First-principles data

- B2 ScMg [Pm-3m], (100) surface: DFT-r2SCAN surface energy 1.1 J/m²